Formula; Space group; System; Functional; Remark; Principal HFCC A(⁷⁵As), smallest in magnitude [MHz]; Intermediate-magnitude principal value of the ⁷⁵As hyperfine tensor [MHz]; Principal HFCC A(⁷⁵As), greatest in magnitude [MHz]
zincblende GaAs; F-43m, no. 216; Pt at an interstitial site (Pt_i), charge +1, spin 1/2, about C1 symmetry, nucleus: As with 4 Ga at 2.41 to 2.47 Å, 3.93 Å from the atom with the most spin; HSE06; "the isotropic part lacks core polarization; in a test radical the isotropic part was over 25% off the all-electron value"; 7.41; 8.35; 42.5